Computed values

hexagonal antiperovskite Ba3SbN (P63/mmc, hexagonal) by r2SCAN+rVV10 -> vibrational free energy F_vib at T = 50 K 22 meV/atom, vibrational free energy F_vib at T = 100 K 14 meV/atom, vibrational free energy F_vib at T = 200 K -16 meV/atom, vibrational free energy F_vib at T = 298 K -57 meV/atom, vibrational free energy F_vib at T = 600 K -226 meV/atom, vibrational free energy F_vib at T = 1000 K -510 meV/atom
CaC2S2O6F6 (R-3, rhombohedral) by r2SCAN+rVV10 -> vibrational free energy F_vib at T = 50 K 95 meV/atom, vibrational free energy F_vib at T = 100 K 91 meV/atom, vibrational free energy F_vib at T = 200 K 78 meV/atom, vibrational free energy F_vib at T = 298 K 58 meV/atom, vibrational free energy F_vib at T = 600 K -32 meV/atom, vibrational free energy F_vib at T = 1000 K -202 meV/atom
Li4NH (I41/a) by DFT (r2SCAN) -> vibrational free energy F_vib at T = 50 K 88 meV/atom, vibrational free energy F_vib at T = 100 K 87 meV/atom, vibrational free energy F_vib at T = 200 K 83 meV/atom, vibrational free energy F_vib at T = 298 K 72 meV/atom, vibrational free energy F_vib at T = 600 K 9 meV/atom, vibrational free energy F_vib at T = 1000 K -127 meV/atom
RuIrO4 (Cmmm) by DFT (r2SCAN) -> vibrational free energy F_vib at T = 50 K 81 meV/atom, vibrational free energy F_vib at T = 100 K 80 meV/atom, vibrational free energy F_vib at T = 200 K 74 meV/atom, vibrational free energy F_vib at T = 298 K 62 meV/atom, vibrational free energy F_vib at T = 600 K -7 meV/atom, vibrational free energy F_vib at T = 1000 K -153 meV/atom
RuNa2O3 (C2/c, monoclinic) by DFT (r2SCAN) -> vibrational free energy F_vib at T = 50 K 62 meV/atom, vibrational free energy F_vib at T = 100 K 61 meV/atom, vibrational free energy F_vib at T = 200 K 53 meV/atom, vibrational free energy F_vib at T = 298 K 38 meV/atom, vibrational free energy F_vib at T = 600 K -47 meV/atom, vibrational free energy F_vib at T = 1000 K -216 meV/atom
Na6O(SO4)2 (Fm-3m) by DFT (r2SCAN) -> vibrational free energy F_vib at T = 50 K 75 meV/atom, vibrational free energy F_vib at T = 100 K 73 meV/atom, vibrational free energy F_vib at T = 200 K 63 meV/atom, vibrational free energy F_vib at T = 298 K 45 meV/atom, vibrational free energy F_vib at T = 600 K -45 meV/atom, vibrational free energy F_vib at T = 1000 K -218 meV/atom
BaBi2Ga2O7 (C2) by DFT (r2SCAN) -> vibrational free energy F_vib at T = 50 K 56 meV/atom, vibrational free energy F_vib at T = 100 K 52 meV/atom, vibrational free energy F_vib at T = 200 K 37 meV/atom, vibrational free energy F_vib at T = 298 K 13 meV/atom, vibrational free energy F_vib at T = 600 K -98 meV/atom, vibrational free energy F_vib at T = 1000 K -301 meV/atom
Sc2MnTeO8 (Cmmm, orthorhombic) by r2SCAN+U -> vibrational free energy F_vib at T = 50 K 74 meV/atom, vibrational free energy F_vib at T = 100 K 74 meV/atom, vibrational free energy F_vib at T = 200 K 67 meV/atom, vibrational free energy F_vib at T = 298 K 55 meV/atom, vibrational free energy F_vib at T = 600 K -19 meV/atom, vibrational free energy F_vib at T = 1000 K -172 meV/atom
half-Heusler ZnLiAs by DFT (r2SCAN) -> vibrational free energy F_vib at T = 50 K 38 meV/atom, vibrational free energy F_vib at T = 100 K 35 meV/atom, vibrational free energy F_vib at T = 200 K 20 meV/atom, vibrational free energy F_vib at T = 298 K -6 meV/atom, vibrational free energy F_vib at T = 600 K -127 meV/atom, vibrational free energy F_vib at T = 1000 K -346 meV/atom
BeLiSb (P63mc, hexagonal) by DFT (r2SCAN) -> vibrational free energy F_vib at T = 50 K 49 meV/atom, vibrational free energy F_vib at T = 100 K 47 meV/atom, vibrational free energy F_vib at T = 200 K 35 meV/atom, vibrational free energy F_vib at T = 298 K 13 meV/atom, vibrational free energy F_vib at T = 600 K -91 meV/atom, vibrational free energy F_vib at T = 1000 K -288 meV/atom
Ba2P2S6 (P21/c, monoclinic) by r2SCAN+rVV10 -> vibrational free energy F_vib at T = 50 K 44 meV/atom, vibrational free energy F_vib at T = 100 K 40 meV/atom, vibrational free energy F_vib at T = 200 K 23 meV/atom, vibrational free energy F_vib at T = 298 K -4 meV/atom, vibrational free energy F_vib at T = 600 K -126 meV/atom, vibrational free energy F_vib at T = 1000 K -346 meV/atom
Ni2NbAl (Fm-3m) by DFT (r2SCAN) -> vibrational free energy F_vib at T = 50 K 32 meV/atom, vibrational free energy F_vib at T = 100 K 28 meV/atom, vibrational free energy F_vib at T = 200 K 9 meV/atom, vibrational free energy F_vib at T = 298 K -21 meV/atom, vibrational free energy F_vib at T = 600 K -155 meV/atom, vibrational free energy F_vib at T = 1000 K -392 meV/atom
Pt5MgP (P4/mmm, tetragonal) by DFT (r2SCAN) -> vibrational free energy F_vib at T = 50 K 30 meV/atom, vibrational free energy F_vib at T = 100 K 25 meV/atom, vibrational free energy F_vib at T = 200 K 5 meV/atom, vibrational free energy F_vib at T = 298 K -27 meV/atom, vibrational free energy F_vib at T = 600 K -166 meV/atom, vibrational free energy F_vib at T = 1000 K -410 meV/atom
BaRh(BO3)2 (R-3) by DFT (r2SCAN) -> vibrational free energy F_vib at T = 50 K 92 meV/atom, vibrational free energy F_vib at T = 100 K 91 meV/atom, vibrational free energy F_vib at T = 200 K 82 meV/atom, vibrational free energy F_vib at T = 298 K 67 meV/atom, vibrational free energy F_vib at T = 600 K -10 meV/atom, vibrational free energy F_vib at T = 1000 K -163 meV/atom
SrPdVO5 (P-1) by DFT (r2SCAN) -> vibrational free energy F_vib at T = 50 K 66 meV/atom, vibrational free energy F_vib at T = 100 K 64 meV/atom, vibrational free energy F_vib at T = 200 K 54 meV/atom, vibrational free energy F_vib at T = 298 K 36 meV/atom, vibrational free energy F_vib at T = 600 K -56 meV/atom, vibrational free energy F_vib at T = 1000 K -233 meV/atom
Al3Bi5Cl12 (R-3c, rhombohedral) by r2SCAN+rVV10 -> vibrational free energy F_vib at T = 50 K 29 meV/atom, vibrational free energy F_vib at T = 100 K 21 meV/atom, vibrational free energy F_vib at T = 200 K -6 meV/atom, vibrational free energy F_vib at T = 298 K -45 meV/atom, vibrational free energy F_vib at T = 600 K -204 meV/atom, vibrational free energy F_vib at T = 1000 K -474 meV/atom
TiF4 (C2/c, monoclinic) by r2SCAN+rVV10 -> vibrational free energy F_vib at T = 50 K 60 meV/atom, vibrational free energy F_vib at T = 100 K 58 meV/atom, vibrational free energy F_vib at T = 200 K 45 meV/atom, vibrational free energy F_vib at T = 298 K 24 meV/atom, vibrational free energy F_vib at T = 600 K -76 meV/atom, vibrational free energy F_vib at T = 1000 K -265 meV/atom
V5S6 (P-31c) by DFT (r2SCAN) -> vibrational free energy F_vib at T = 50 K 46 meV/atom, vibrational free energy F_vib at T = 100 K 44 meV/atom, vibrational free energy F_vib at T = 200 K 33 meV/atom, vibrational free energy F_vib at T = 298 K 13 meV/atom, vibrational free energy F_vib at T = 600 K -90 meV/atom, vibrational free energy F_vib at T = 1000 K -285 meV/atom
CaSc2VO6 (P1) by r2SCAN+U -> vibrational free energy F_vib at T = 50 K 67 meV/atom, vibrational free energy F_vib at T = 100 K 66 meV/atom, vibrational free energy F_vib at T = 200 K 59 meV/atom, vibrational free energy F_vib at T = 298 K 45 meV/atom, vibrational free energy F_vib at T = 600 K -35 meV/atom, vibrational free energy F_vib at T = 1000 K -196 meV/atom
YbBr2 (Pbcn, orthorhombic) by r2SCAN+rVV10 -> vibrational free energy F_vib at T = 50 K 15 meV/atom, vibrational free energy F_vib at T = 100 K 6 meV/atom, vibrational free energy F_vib at T = 200 K -27 meV/atom, vibrational free energy F_vib at T = 298 K -73 meV/atom, vibrational free energy F_vib at T = 600 K -256 meV/atom, vibrational free energy F_vib at T = 1000 K -559 meV/atom
Th3N4 (R-3m) by DFT (r2SCAN) -> vibrational free energy F_vib at T = 50 K 50 meV/atom, vibrational free energy F_vib at T = 100 K 47 meV/atom, vibrational free energy F_vib at T = 200 K 32 meV/atom, vibrational free energy F_vib at T = 298 K 9 meV/atom, vibrational free energy F_vib at T = 600 K -102 meV/atom, vibrational free energy F_vib at T = 1000 K -307 meV/atom
PtCr3 (Pm-3n, cubic) by DFT (r2SCAN) -> vibrational free energy F_vib at T = 50 K 34 meV/atom, vibrational free energy F_vib at T = 100 K 32 meV/atom, vibrational free energy F_vib at T = 200 K 16 meV/atom, vibrational free energy F_vib at T = 298 K -10 meV/atom, vibrational free energy F_vib at T = 600 K -133 meV/atom, vibrational free energy F_vib at T = 1000 K -356 meV/atom
chalcopyrite CuInS2 (I-42d) by DFT (r2SCAN) -> vibrational free energy F_vib at T = 50 K 35 meV/atom, vibrational free energy F_vib at T = 100 K 30 meV/atom, vibrational free energy F_vib at T = 200 K 11 meV/atom, vibrational free energy F_vib at T = 298 K -19 meV/atom, vibrational free energy F_vib at T = 600 K -151 meV/atom, vibrational free energy F_vib at T = 1000 K -386 meV/atom
Bi2Mg2Sr (P-3m1, trigonal) by r2SCAN+rVV10 -> vibrational free energy F_vib at T = 50 K 23 meV/atom, vibrational free energy F_vib at T = 100 K 17 meV/atom, vibrational free energy F_vib at T = 200 K -9 meV/atom, vibrational free energy F_vib at T = 298 K -47 meV/atom, vibrational free energy F_vib at T = 600 K -205 meV/atom, vibrational free energy F_vib at T = 1000 K -474 meV/atom